Calculated properties

SrPu2H8 in C2/m by r2SCAN meta-GGA => magnetic moment 0.00 Bohr magnetons per atom
Zr4IrGa in P4/mcc by r2SCAN meta-GGA => magnetic moment 0.00 Bohr magnetons per atom